Formula; Symmetry; Functional; Remark; Result
Hf1 O24 W7; No. 2; r²SCAN+U; the magnetic order is undecided; "largest atomic moment 0.64 μB; magnetisation 0.05 T; lead of parallel spins over the best other order 0.0 meV per magnetic atom"
Cl2 Cu3 O1; No. 44; r²SCAN; -; "largest atomic moment 0.36 μB; magnetisation 0.12 T; size of the spin polarisation at Fermi level 63 %; lead of parallel spins over the best other order 5 meV per magnetic atom"